Crystal, Space group, Functional, Long-time d-shell moment in the paramagnet (maximum over sites) [μB], Maximum instantaneous local moment of a d shell [μB], Effective mass enhancement
Nb6WAl, Pm-3, PBEsol+DMFT, 0.104, 1.736, 1.095